According to DD-PBE0 on HSE06 geometries, Ti on Al's site next to Zn on Al's site in wurtzite AlN (P63mc) (charge -1, spin 1/2, about Cs symmetry, nucleus: N with 2 Al at 1.84 Å, 1 Ti at 1.90 Å and 1 Zn at 2.05 Å, 1.9 Å from the atom with the most spin) has an isotropic ¹⁴N hyperfine coupling a of -3.59 MHz, an axial ¹⁴N hyperfine coupling b (A∥ = a + 2b) of -0.42 MHz, a quadrupole coupling eQVzz/h of ¹⁴N of -1.23 MHz and a net spin on the atom (in its Voronoi cell) of -0.009 electrons.

At the r²SCAN on HSE06 geometries level, B_{Ga}-Mn_{Ga} in gallium mononitride (charge -1, spin 5/2, about C1 symmetry, nucleus: N with 3 Ga at 1.91 Å and 1 Mn at 2.08 Å, 2.08 Å from the atom with the most spin) (remark: in a test radical the isotropic part was over 25% off the all-electron value) shows an isotropic ¹⁴N hyperfine coupling a of 2.66 MHz and an axial ¹⁴N hyperfine coupling b (A∥ = a + 2b) of 0.39 MHz.